transition-state theory on optB88-vdW//r²SCAN+rVV10 (no better than guessing on published processes) run on Cu2O(100) (native Cu oxide model, 5.6 bridging OH/nm²) vs. a-SiO2 (4.1 OH/nm²), initial uptake of MoO2Br2 with no inhibitor, 10 Pa precursor partial pressure (remark: r2SCAN+rVV10 missed its lab check on sticking probabilities; first steps on ideal surfaces, not a film's selectivity; one patch of a glass that a learned potential made; the limits are for a further step that takes 1 s or no time; the slab has a lower form; this approach missed its lab check on selectivity) finished: lower bound of log10 of the oxidized-Cu-to-SiO2 uptake-rate ratio at 250 °C = 1.7, lower bound of log10 of the oxidized-Cu-to-SiO2 uptake-rate ratio at 400 °C = 1.5, lower bound of log10 of the oxidized-Cu-to-SiO2 uptake-rate ratio at 550 °C = 1.4, upper estimate of the log10 relative uptake rate, surface-oxidized Cu versus SiO2, at 250 °C = 4.6, upper estimate of the log10 relative uptake rate, surface-oxidized Cu versus SiO2, at 400 °C = 4.9, upper estimate of the log10 relative uptake rate, surface-oxidized Cu versus SiO2, at 550 °C = 4.3